Computed values

[LDA] PbRuO3 (P21/m) (remark: doubtful): directionally averaged hole effective mass (harmonic mean) = 1.720 m_0
[PBEsol] HfZrTa2Nb2 (Cm): density of states within about 0.4 eV of the Fermi energy = 1.306 states/eV per atom, formation energy referenced to the P3m1 phases of HfTaNb and ZrTaNb = 0.525 meV/atom
[HSE03] NbV2C2 (R-3m), (11-20) surface, 6.0 Å film: density of states within about 0.2 eV of the Fermi energy = 0.638 states/eV per atom
[HSE06] GaS (R-3m), Cr substituting for S, 25% Cr (remark: doubtful: the moment doesn't fit the electron count, so bands are partly filled on this k-mesh): calculated energy separation between the highest filled and lowest empty states = 0.000 eV, total magnetization of the cell = 2.8 μB, largest local magnetic moment (spin contribution) = 3.066 μB
[PBEsol+SOC] lead(IV) sulfide, (010) thin film, thickness: approx. 10 Å: VBM depth below vacuum = 4.28 eV
[rev-vdW-DF2] MgPd4As2 (P1), neutral Pd_{i} center, 28-atom cell, μ_i = μ_i(pure element) (remark: doubtful: it includes the strain energy of another functional's geometry): energy of formation = 1.06 eV
[HSE06] ditantalum silicide (I4/mcm), Pt_{Si} center, 1 of 8 replaced: density of states within about 0.4 eV of the Fermi energy = 0.430 states/eV per atom
[r2SCAN] Ti3B4 (C2/m), Na_{Ti} center (7-fold site), 1 of 15 replaced: energy of substitution = 5.00 eV
[r2SCAN] HfTi5N4 (P-1), O_{N} center (next to 1 Hf and 5 Ti), 1 of 12 replaced: density of states within about 0.4 eV of the Fermi energy = 0.531 states/eV per atom
[PBEsol] CoCu6 (R-3m), (0001) surface, 14.4 Å film: density of states within about 0.2 eV of the Fermi energy = 0.506 states/eV per atom, spin polarization near the Fermi level = -33.83 %, largest local magnetic moment (spin contribution) = 1.567 μB
[r2SCAN] MnSeF (P3m1), sheet, 2 layers (remark: doubtful): vacuum work function = 5.59 eV
[optB88-vdW] NbMoSe4, neutral Va_{Se} center (next to 2 Mo and 1 Nb) in a sheet, 36-atom host supercell: vacuum work function = 5.41 eV
[r2SCAN] Ti6MoCo5 (010) surface (Cmmm), 18.8 Å thick film: vacuum work function = 4.35 eV
[HSE06] Ti2Ni3Cu3 (R32), (10-10) surface, 5.9 Å film (remark: doubtful: it includes the strain energy of another functional's geometry): specific surface energy = 2.15 J/m^2
[r2SCAN] BaCu4P2 (110) surface (C2/m), 11.4 Å thick film: specific surface energy = 0.91 J/m^2
[HSE06+D3(BJ)] sulfur (C222_1): directionally averaged hole effective mass (harmonic mean) = 1.089 m_0